Computed values

| Crystal | Space group | Theory | Remark | Calculated band gap [eV] |
|---|---|---|---|---|
| B$_{3}$AlP$_{3}$As | No. 25 | vdW-DF-cx | doubtful: the gap is so narrow that the bands may be crossed or inverted | 0.08 |